Calculated properties

SevenNet-l3i5 (machine-learned potential) predicts that CsAgAlF6 in C2, no. 5 (remark: doubtful; without LO-TO splitting) has an ω_max(Γ) of 507 cm⁻¹.